Simulation summary

1. cubic diamond (carbon), C–Al complex (C_i–Al_C), charge -2, spin 1/2, about Cs symmetry, nucleus: C with 4 C at 1.44 to 1.58 Å, 2.22 Å from the atom with the most spin, mean of 2 alike: r2SCAN on HSE06 geometries (remark: in a test radical the isotropic part was over 25% off the all-electron value) ¹³C isotropic hyperfine parameter a_iso 72.7 MHz, axial component b of the carbon-13 hyperfine tensor (A∥ = a + 2b) 5.41 MHz
2. 4H-silicon carbide, Be–Be complex (Be_Si–Be_Si), 4H polytype, charge -1, spin 1/2, on the hexagonal site of Si and the hexagonal site of Si, about C1 symmetry, nucleus: C with 1 Be at 1.80 Å and 3 Si at 1.84 to 1.86 Å, 3.21 Å from the atom with the most spin: DD-PBE0 on HSE06 geometries ¹³C isotropic hyperfine parameter a_iso 13.0 MHz, axial component b of the carbon-13 hyperfine tensor (A∥ = a + 2b) 7.02 MHz, Voronoi atomic spin population ρ 0.066 electrons